{"compound": "Cr₂CoGe", "space_group": "F-43m", "method": "MACE-MPA-0 (machine-learned potential)", "lowest ω_opt(Γ) (< 0 if imaginary) [cm-1]": 172.0}
{"compound": "Mg₄La₂PtPd", "space_group": "Amm2", "method": "SevenNet-0 (machine-learned potential)", "lowest ω_opt(Γ) (< 0 if imaginary) [cm-1]": 48.09}
{"compound": "Li4IrO4", "space_group": "I4/m", "method": "PBEsol", "remark": "not the ground state", "lowest ω_opt(Γ) (< 0 if imaginary) [cm-1]": 176.8}
{"compound": "Ca₃W₂N₆", "space_group": "I4/mmm", "method": "PBEsol", "lowest ω_opt(Γ) (< 0 if imaginary) [cm-1]": 70.00}
{"compound": "K₂Cd₃SnP₄", "space_group": "Cm", "method": "PBEsol", "lowest ω_opt(Γ) (< 0 if imaginary) [cm-1]": 44.43}
{"compound": "LaAu₃As₂", "space_group": "P-1", "method": "PET-OMAD-S (machine-learned potential)", "lowest ω_opt(Γ) (< 0 if imaginary) [cm-1]": 28.85}
{"compound": "Ag5Cu4", "space_group": "I4/mmm", "method": "EAM (force field)", "lowest ω_opt(Γ) (< 0 if imaginary) [cm-1]": 47.03}
{"compound": "V₂Ru₂Ga", "space_group": "Cmcm", "method": "PET-MAD-S 1.6 (machine-learned potential)", "lowest ω_opt(Γ) (< 0 if imaginary) [cm-1]": 78.97}
{"compound": "K₃Sb₂", "space_group": "C2/c", "method": "PBEsol", "lowest ω_opt(Γ) (< 0 if imaginary) [cm-1]": 41.33}
{"compound": "Pt2NiSi4", "space_group": "R-3m", "method": "SevenNet-0 (machine-learned potential)", "lowest ω_opt(Γ) (< 0 if imaginary) [cm-1]": -34.92}
{"compound": "Pd₂Au₅Ag₂", "space_group": "C2/m", "method": "PBEsol", "lowest ω_opt(Γ) (< 0 if imaginary) [cm-1]": 58.96}
{"compound": "Ti₃Ni₂Si₄", "space_group": "C2/m", "method": "PBEsol", "lowest ω_opt(Γ) (< 0 if imaginary) [cm-1]": 109.5}